Simulation summary

formula  symmetry  system  functional  remark  result
filled β-Mn-type Mo$_3$Ni$_2$N  -  neutral nitrogen vacancy ($\mathrm{V_{N}}$), 24-atom cell, from the pure elements  PBEsol  -  defect formation enthalpy ΔH$_f$ 2.51 eV
NiCuSn$_6$  R-3  (11-20) facet, 9.3 Å film  PBEsol  -  mean nearest-neighbor separation 2.570 angstrom; film thickness t from the outermost nuclear positions 8.127 angstrom; min. internuclear distance 2.472 angstrom
NbRu$_3$Ni$_2$Al$_4$  Amm2  (010) facet, 8.4 Å film  HSE06  -  density of states N(E) averaged over approximately E$_F$ ± 0.2 eV 0.359 states/eV per atom
Zr2TiGeO8  P2  Sb substituting for Ge, 1 in 4  PBEsol  doubtful: two programs disagree under PBEsol  substitution energy 1.61 eV
Hf$_2$Zr$_5$TaON$_7$  P1  middle pair  r2SCAN  doubtful: the reference from which the result counts may be unsound  pair interaction energy (negative = attractive) 0.162 eV
CuHgInTe$_3$  Cm  (010) facet, 8.9 Å film  PBEsol  -  E$_{vac}$ − E$_{VBM}$ 4.70 eV
KRhF$_6$  R-3m  -  PBEsol  -  atomic volume 15.0 A^3/atom
iridium trioxide  R-3c  (11-20) facet, 4.8 Å film  HSE06  doubtful: it includes the strain energy of another functional's geometry  surface energy per unit area 0.92 J m⁻²
Pd$_2$AuCu$_2$  -  film, in (001) orientation,, about 9 Å thick ({110} on the underlying tetragonal axes), with Ni for the outermost Pd  r2SCAN  -  net spin moment 0.20 μ_B/atom
manganese monogermanide  P6/mmm  (10-11) facet, 10.8 Å film  r²SCAN+rVV10  -  net spin moment 1.46 μ_B/atom
Sc4ZrNi5  P4/mmm  (110) surface, 6.6 Å film  HSE06  -  vacuum work function 3.53 eV
Ti$_2$RhS$_4$  C2/m  (001) facet, 10.4 Å film  PBEsol  -  density of states N(E) averaged over approximately E$_F$ ± 0.2 eV 0.552 states/eV per atom
Nb$_5$CrW$_4$  Cm  -  PBEsol  -  density of states N(E) averaged over approximately E$_F$ ± 0.4 eV 0.699 states/eV per atom; alloy formation enthalpy from the C2/m parent compounds Cr$_3$W$_2$ and Nb$_3$W$_2$ 11.69 meV per atom
BaMg$_6$Ag$_4$  P-6m2  neutral silver antisite on the magnesium site ($\mathrm{Ag_{Mg}}$) (12-fold site), 33-atom cell  PBEsol  -  density of states N(E) averaged over approximately E$_F$ ± 0.4 eV 0.527 states/eV per atom
MgIr2In  Fm-3m  neutral Mg-on-In antisite, 32-atom cell, from the pure elements  PBEsol  doubtful  defect formation enthalpy ΔH$_f$ 0.02 eV
Ta2NbWC4  R3m  -  PBEsol  without LO-TO splitting  highest phonon wavenumber at q = 0 (without LO–TO splitting) 690 1/cm
BaPt3As  Cmcm  -  PBEsol  -  minimum optical phonon frequency ω$_{min}$ at the Γ point (imaginary modes negative) 55.32 1/cm
Sr5Pd2In  Fmmm  -  HSE06  -  density of states N(E) averaged over approximately E$_F$ ± 0.4 eV 0.433 states/eV per atom
MgCdZnSeS$_2$  C2  -  PBEsol  -  atomic volume 23.2 A^3/atom
ThTlAuSeS2  Cmcm  -  HSE06  -  threshold energy for strong absorption (10 per micrometer) 2.922 eV; optical reflectivity at a wavelength of 589 nm 28.04 %; index of refraction at 589 nm 3.251; extinction coefficient k at 589 nm 0.000; index of refraction at 193 nm 1.806; extinction coefficient k at 193 nm 1.961
RhCuSe$_4$  P2/m  (100) facet, 9.6 Å film  r²SCAN+SOC  doubtful: it includes the strain energy of another functional's geometry  surface energy per unit area 0.48 J m⁻²
BeHgS$_2$  I-42d  (110) facet, 3.8 Å film  PBEsol+D3(BJ)  -  electron affinity χ 3.93 eV
Zr$_6$RuIn  R-3  neutral ruthenium vacancy ($\mathrm{V_{Ru}}$), 32-atom cell, from the pure elements  optB88-vdW  doubtful: it includes the strain energy of another functional's geometry  defect formation enthalpy ΔH$_f$ 2.79 eV
InGaAl3Sb5  Cm  (010) surface, 8.8 Å film  HSE03  -  E$_{vac}$ − E$_{VBM}$ 5.06 eV
MgLaRhGe2  I-4m2  (100) surface, 8.3 Å film  PET-OMat-S (machine-learned potential)  -  surface energy per unit area 1.05 J m⁻²
KCuH2  I-42d  neutral K vacancy, 32-atom cell, from the pure elements  r2SCAN  -  defect formation enthalpy ΔH$_f$ 1.40 eV
MgSnPAs  I2$_1$2$_1$2$_1$  gallium-for-tin substitution ($\mathrm{Ga_{Sn}}$), 1 in 8  r2SCAN  -  unit cell dimension a 5.915 angstrom; lattice parameter b 5.979 angstrom; c-axis lattice parameter 11.73 angstrom; mean distance between the dopant and its 4 nearest neighbours 2.427 angstrom; relative change in volume per atom -1.363 %
SiGe  Pnnm  (100) facet, 11.1 Å film, hydrogen-capped  rMS-RPBEl  -  E$_{vac}$ − E$_{VBM}$ 4.83 eV
HfTa4Nb2C7  C2/m  neutral C vacancy (next to 2 Nb and 4 Ta), 28-atom cell  HSE06  -  density of states N(E) averaged over approximately E$_F$ ± 0.4 eV 0.276 states/eV per atom
Sn7Ge2Si7  P2  Bi substituting for Sn (site 4 of 5), 1 in 14  r2SCAN  -  substitution energy 1.15 eV
Ni$_3$InAl$_2$  P4/mmm  (110) facet, 8.3 Å film  PBEsol  -  surface energy per unit area 1.51 J m⁻²
WMo3Ru4  P-6m2  (11-20) surface, 6.9 Å film  PET-OMAD-S (machine-learned potential)  -  surface energy per unit area 2.94 J m⁻²